PBEsol gives ScAlN2 [P4/mmm] a cell volume per atom of 9.9 Å3/atom.
PBEsol predicts that MgSe2Zn [R3m, No. 160] has an electron effective mass of 0.13 m₀.